DFT results

calcite lutetium borate; DFT-PBEsol; magnetic moment per atom: 0.0 μB/atom
Fe2KF7 (No. 71); DFT-PBE; mean atomic volume: 15 A^3/atom